TiV2AlC2 (space group P63/mmc)
functional: DFT (r2SCAN)
cell volume per atom: 11.3 Å³/atom

YSb (space group F-43m)
functional: r2SCAN+rVV10
crystal density: 4.24 g/cm^3
energy relative to competing phases: 608 meV/atom
crystal binding energy relative to isolated atoms: 4.37 eV/atom
experimental value: YSb (Fm-3m): density = 5.97 g/cm³ (298 K), cohesive energy = 911 kJ/mol (heats of formation)

Mg2HfIr2Au (space group P4/mmm)
functional: phonons alone in r2SCAN, at 300 K
r2SCAN electron mean free path at 300 K: 19.2 nm

Y3AgCuAuTe6 (space group P3), temperature: 900, bands: hse06, carriers: holes, doping: 19
functional: AMSET without the carriers' screening of phonons (r2SCAN's bands fitted to HSE06's, with spin-orbit coupling)
AMSET-calculated hole mobility μh at 900 K: 21 cm²/Vs
hole mobility μh at 900 K along the second-highest-mobility axis (AMSET): 20 cm²/Vs
relative contribution of polar optical phonons to hole scattering in the pure crystal at 900 K: 97 %
intrinsic hole–polar-phonon scattering rate at 900 K: 176.4 per ps
μp from AMSET at 900 K and 10¹⁹ holes/cm³: 20 cm²/Vs
hole conductivity σp from AMSET (10¹⁹ holes/cm³, 900 K): 32 S/cm

Mg3BiSb5 (space group R3m)
functional: r2SCAN+rVV10
B0: 39 GPa

RaSnS3 (space group P63/mmc)
functional: r2SCAN+rVV10
formation energy: -1.28 eV/atom

Be3Al2SiS8 (space group P-4)
functional: DFT (r2SCAN)
formation energy: -1.10 eV/atom

Cu2CdSnSe2S2 (space group C2)
functional: DFT (r2SCAN)
BTE-calculated LTC along the a axis at 300 K using r2SCAN: 4.13 W m-1 K-1
b-axis lattice thermal conductivity at 300 K from the Boltzmann transport equation with r2SCAN: 4.19 W m-1 K-1
lattice thermal conductivity along the c axis at 300 K (BTE, r2SCAN): 4.52 W m-1 K-1
MFP below which phonons contribute 50% of κ_lat at 300 K (r²SCAN, BTE): 153.7 nm
isotope-pure κph at T = 300 K, averaged over directions (BTE, r2SCAN): 4.25 W m-1 K-1
4-phonon to total scattering rate ratio τ_4ph⁻¹/τ_tot⁻¹ for heat-carrying modes at 300 K (r2SCAN): 18 %

Sm5Ir3 (space group P4/ncc)
functional: DFT (r2SCAN)
formation energy: -0.78 eV/atom

Ti2Ta3V3O16 (space group P1)
functional: hybrid DFT (HSE06)
calculated energy band gap: 2.49 eV

CoFeAu2O4 (space group P2/m), temperature: 300
functional: hybrid DFT (HSE06)
four-phonon scattering fraction for heat-carrying phonons at 300 K (BTE, HSE06): 13.5 %
HSE06 BTE mean free path Λ50 at 50% thermal conductivity accumulation at 300 K: 70.6 nm

ThPo4Te (space group Cmcm)
functional: r2SCAN+D4
formation energy: -0.59 eV/atom

Cd2Si2AsP3 (space group C2)
functional: DFT (r2SCAN)
ion-clamped dielectric constant (r²SCAN): 10.01

K4Sn2Sb2BrCl (space group R3m), temperature: 300
functional: Boltzmann equation in r2SCAN+rVV10
average lattice thermal conductivity at 300 K from the Boltzmann transport equation with r2SCAN: 1.36 W m-1 K-1
lattice thermal conductivity along the least conductive direction at 300 K (BTE, r2SCAN): 0.85 W m-1 K-1
ratio of κL in the most conductive direction to that in the least conductive at 300 K (Boltzmann transport, r²SCAN): 1.89
average relative linewidth ⟨Γ/ω⟩ at 300 K from the r2SCAN phonon Boltzmann equation: 3.29 %
proportion of κL due to wave-like phonon tunnelling at 300 K (Boltzmann equation, r2SCAN): 11.15 %

(20-21)-oriented HfTi3 surface (space group P63/mmc)
functional: DFT (r2SCAN)
vacuum work function: 3.94 eV

CoNiSi4 (space group P4/mmm)
functional: DFT (r2SCAN)
formation energy: -0.42 eV/atom